crystal & symmetry & case & theory & remark & surface energy [J/m2] \\
\hline
La$_{2}$O$_{7}$Ti$_{2}$ & #12 & (110) face, 17.3 Å thin film & MACE-MPA-0 (machine-learned potential) & - & 0.8 \\
B$_{2}$Ba$_{2}$MnO$_{6}$ & #12 & (010) face, 8.0 Å thin film & r²SCAN+rVV10 & not the ground state; doubtful: it includes the strain energy of another functional's geometry & 1.1 \\